According to DFT-r2SCAN, the Ag(Hf) defect in monoclinic hafnium oxide (space group P2_1/c, #14) (M_tot = 0 μ_B at q = -1, M_tot = 1 μ_B at q = -2) (remark: such values missed their lab check) has a relaxation energy in charge state -1, from the equilibrium geometry of charge state -2 of 0.97 eV, an electron–phonon coupling strength (Huang–Rhys factor) in charge state -1, from the geometry of charge state -2 of 30, a 1D effective phonon energy ħΩ, charge -1, -1/-2 CCD of 26 meV, a relaxation energy in charge state -2, from the equilibrium geometry of charge state -1 of 1.08 eV, an electron–phonon coupling strength (Huang–Rhys factor) in charge state -2, from the geometry of charge state -1 of 36 and a 1D effective phonon energy ħΩ, charge -2, -1/-2 CCD of 24 meV.

At the HISS level, the Re(Si) defect in beta-silicon nitride (overall spin moment 0 μB when the defect charge is -1, 1 μB when it is -2, metastable arrangement when it is -2) (remark: one charge is never the lowest (negative U); such values missed their lab check) shows a relaxation energy in charge state -1, from the equilibrium geometry of charge state -2 of 0.97 eV, an electron–phonon coupling strength (Huang–Rhys factor) in charge state -1, from the geometry of charge state -2 of 30, a 1D effective phonon energy ħΩ, charge -1, -1/-2 CCD of 27 meV, a relaxation energy in charge state -2, from the equilibrium geometry of charge state -1 of 0.80 eV, an electron–phonon coupling strength (Huang–Rhys factor) in charge state -2, from the geometry of charge state -1 of 26 and a 1D effective phonon energy ħΩ, charge -2, -1/-2 CCD of 24 meV.

At the DFT-r2SCAN level, Al on Si's site next to Au on Si's site in diamond cubic Si (space group Fd-3m) (net spin 2 μB at charge 0 and 1 μB at charge -1) (remark: the spin is unsure; a lower electronic state was found; such values missed their lab check) shows a relaxation energy in charge state 0, from the equilibrium geometry of charge state -1 of 0.11 eV, an electron–phonon coupling strength (Huang–Rhys factor) in charge state 0, from the geometry of charge state -1 of 7.4, a 1D effective phonon energy ħΩ, charge 0, 0/-1 CCD of 15 meV, a relaxation energy in charge state -1, from the equilibrium geometry of charge state 0 of 0.09 eV, an electron–phonon coupling strength (Huang–Rhys factor) in charge state -1, from the geometry of charge state 0 of 5.9 and a 1D effective phonon energy ħΩ, charge -1, 0/-1 CCD of 15 meV.